We ran r²SCAN+rVV10 on rev-vdW-DF2 geometries on an ordered monolayer of the phosphonic acid C8H19O3P (R-PO(OH)2 → RPO3H* + H*, R = octyl, H* on a surface anion) on bare rutile SnO2(110) (4.66 molecules per nm², 2 per cell) (remark: this kind of calculation missed its lab check; sensitive to the slab's thickness; such changes were mostly too negative; not every molecule is bonded to the surface; a proton has passed between the heads, so the equation gives their average form) and found that its vacuum level shift ΔE_vac on coating, excluding band bending is -1.63 eV.
We ran optB88-vdW on rev-vdW-DF2 geometries on an ordered monolayer of the phosphonic acid C11H25O3P (R-PO(OH)2 → RPO3H* + H*, R = undecyl, H* on a surface anion) on adsorbate-free rutile-type TiO2(110) (3.49 molecules per nm², 2 per cell) (remark: this kind of calculation missed its lab check; sensitive to the slab's thickness; such changes were mostly too negative; protons moved, so the layer isn't quite the equation's product) and found that its vacuum level shift ΔE_vac on coating, excluding band bending is -1.41 eV.
We ran optB88-vdW on rev-vdW-DF2 geometries on an ordered monolayer of the amine C12H27N (R-NH2 → RNH2*, R = dodecyl) on unmodified RuAl (110) surface (3.99 molecules per nm², 1 per cell) (remark: this kind of calculation missed its lab check; r2SCAN+rVV10's magnetism here may be an artefact; such changes were mostly too negative; noisy by about 0.05 eV) and found that its work function difference (coated minus uncoated) is -2.60 eV.
We ran rev-vdW-DF2 on an ordered monolayer of the phosphonic acid C8H19O3P (R-PO(OH)2 → RPO3* + H2, R = octyl) on clean Ag(111) single-crystal surface (4.63 molecules per nm², 1 per cell) (remark: this kind of calculation missed its lab check; such changes were mostly too negative) and found that its work function difference (coated minus uncoated) is 0.45 eV.
When an ordered monolayer of the alcohol C10H5F17O (R-OH → RO* + H*, R = 1H,1H,2H,2H-perfluorodecyl, H* on a surface anion) on (001) face of bare monoclinic HfO2 (3.79 molecules per nm², 1 per cell) is calculated with optB88-vdW on rev-vdW-DF2 geometries (remark: this kind of calculation missed its lab check; such changes were mostly too negative; the surface may rebuild to a lower form), the vacuum level shift ΔE_vac on coating, excluding band bending is 0.52 eV.
When an ordered monolayer of the alcohol C12H26O (R-OH → RO* + H*, R = dodecyl, H* on a surface anion) on bare β-Ga2O3(010) (4.37 molecules per nm², 3 per cell) is calculated with rev-vdW-DF2 (remark: this kind of calculation missed its lab check; such changes were mostly too negative), the vacuum level shift ΔE_vac on coating, excluding band bending is -1.81 eV.
When an ordered monolayer of the alkyne C8H6 (R-C≡CH → RCC* + ½ H2, R = phenyl) on bare Ir(111) (4.49 molecules per nm², 2 per cell) is calculated with BEEF-vdW on rev-vdW-DF2 geometries (remark: this kind of calculation missed its lab check; such changes were mostly too negative), the work function difference (coated minus uncoated) is -2.32 eV.
When an ordered monolayer of the thiol C12H26S (R-SH → RS* + ½ H2, R = dodecyl) on clean Cu(110) single-crystal surface (5.58 molecules per nm², 1 per cell) is calculated with rev-vdW-DF2 (remark: this kind of calculation missed its lab check; without the metal adatoms that real thiolates bind; such changes were mostly too negative; a thicker slab binds a little more weakly), the work function difference (coated minus uncoated) is -0.73 eV.
We ran rev-vdW-DF2 on an ordered monolayer of the carboxylic acid C7H5F9O2 (R-COOH → RCOO* + H*, R = 1H,1H,2H,2H-perfluorohexyl, H* on a surface anion) on wurtzite ZnO, clean (10-10) surface (1.99 molecules per nm², 1 per cell) (remark: this kind of calculation missed its lab check; such changes were mostly too negative) and found that its vacuum level shift ΔE_vac on coating, excluding band bending is 0.12 eV.
When an ordered monolayer of the phosphonic acid C11H25O4P (R-PO(OH)2 → RPO3H* + ½ H2, R = 11-hydroxyundecyl) on bare Ta(110) (5.21 molecules per nm², 2 per cell) is calculated with optB88-vdW on rev-vdW-DF2 geometries (remark: this kind of calculation missed its lab check; such changes were mostly too negative; noisy by about 0.05 eV), the work function difference (coated minus uncoated) is -1.84 eV.
When an ordered monolayer of the amine C6H7N (R-NH2 → RNH2*, R = phenyl) on clean Al(111) single-crystal surface (3.63 molecules per nm², 1 per cell) is calculated with r²SCAN+rVV10 on rev-vdW-DF2 geometries (remark: this kind of calculation missed its lab check; such changes were mostly too negative; a thicker slab binds a little more weakly), the work function difference (coated minus uncoated) is -1.92 eV.
When an ordered monolayer of the phosphonic acid C10H6F17O3P (R-PO(OH)2 → RPO3H* + H*, R = 1H,1H,2H,2H-perfluorodecyl, H* on a surface anion) on unmodified GaN (10-10) surface (2.03 molecules per nm², 1 per cell) is calculated with rev-vdW-DF2 (remark: this kind of calculation missed its lab check; such changes were mostly too negative; protons moved, so the layer isn't quite the equation's product), the vacuum level shift ΔE_vac on coating, excluding band bending is 0.59 eV.
When an ordered monolayer of the thiol C11H22S (R-SH → RS* + ½ H2, R = undec-10-enyl) on clean Co(0001) single-crystal surface (4.76 molecules per nm², 1 per cell) is calculated with BEEF-vdW on rev-vdW-DF2 geometries (remark: this kind of calculation missed its lab check; such changes were mostly too negative), the work function difference (coated minus uncoated) is -1.30 eV.
When an ordered monolayer of the amine C12H27N (R-NH2 → RNH2*, R = dodecyl) on clean Ni(111) single-crystal surface (3.85 molecules per nm², 1 per cell) is calculated with optB88-vdW on rev-vdW-DF2 geometries (remark: this kind of calculation missed its lab check; such changes were mostly too negative; noisy by about 0.05 eV), the work function difference (coated minus uncoated) is -2.69 eV.
We ran BEEF-vdW on rev-vdW-DF2 geometries on an ordered monolayer of the alcohol C4H10O (R-OH → RO* + H*, R = butyl, H* on a surface anion) on bare tetragonal SrTiO3(001), SrO-ended (3.3 molecules per nm², 1 per cell) (remark: this kind of calculation missed its lab check; such changes were mostly too negative) and found that its vacuum level shift ΔE_vac on coating, excluding band bending is 1.24 eV.
We ran rev-vdW-DF2 on an ordered monolayer of the phosphonic acid C12H27O3P (R-PO(OH)2 → RPO3H* + ½ H2, R = dodecyl) on bare WC(0001), ending in W (3.9 molecules per nm², 2 per cell) (remark: this kind of calculation missed its lab check; such changes were mostly too negative) and found that its work function difference (coated minus uncoated) is -2.76 eV.
When an ordered monolayer of the thiol C11H24OS (R-SH → RS* + H*, R = 11-hydroxyundecyl, H* on a surface anion) on bare AlN(10-10) (3.24 molecules per nm², 1 per cell) is calculated with BEEF-vdW on rev-vdW-DF2 geometries (remark: this kind of calculation missed its lab check; such changes were mostly too negative), the vacuum level shift ΔE_vac on coating, excluding band bending is -1.61 eV.